Computed values

| Compound | Space group | lab value | Method | Calculated E<sub>g</sub> (direct) [eV] |
|---|---|---|---|---|
| ZnSe | P6222 | ZnSe (F-43m): band gap 2.7 eV (p-type) | DFT-PBEsol | 0.645 |
| LaAlTa2S8 | Cm | - | HSE06@PBE | 1.955 |